compound; symmetry; functional; result
triclinic AuBr₆Cs; P1̄, triclinic; r²SCAN+rVV10; "formation energy relative to the convex hull 4 meV per atom; crystal binding energy relative to isolated atoms 2.34 eV per atom; crystal density 4.98 g/cm^3; E_form (SOC) -0.658 eV per atom"
monoclinic MgNiSc₃; P2₁/m, monoclinic; r2SCAN; "magnitude of the Ni quadrupole coupling constant 36.1 MHz; position of the highest-frequency peak in the nickel NQR spectrum 18.7 MHz"
monoclinic Au₃SbSn₅; P2/m, monoclinic; r2SCAN; "per-atom electron population of the occupied Au(5d) states 9.5; mean energy of the filled gold 5d states measured from the Fermi level -5.38 eV; per-atom electron population of the occupied Sn(5s) states 1.6; mean energy of the filled tin 5s states measured from the Fermi level -7.06 eV; per-atom electron population of the occupied Sn(5p) states 2.5; mean energy of the filled tin 5p states measured from the Fermi level -2.98 eV"
orthorhombic H₆IrNa₃; Pnma, orthorhombic; r2SCAN; me* 0.64 mₑ
La2InSi2; Pbam; r2SCAN; mean imaginary dielectric constant ε₂ due to interband transitions at wavelengths of 800 to 2500 nm 32
Ta6MnSn2; P-62m; r2SCAN; "ρ × λ (worst axis) 31.5 ×10⁻¹⁶ Ω m²; transport spin polarization 28 %"
orthorhombic O₄SiV₂; Pnma, orthorhombic; HSE06; calculated electronic band gap 3.0 eV
cubic GaIrMgRh; F4̄3m, cubic; r2SCAN; "reflectance at 450 nm 44 %; reflectance at 550 nm 51 %; reflectance at 633 nm 52 %; reflectance at 650 nm 52 %"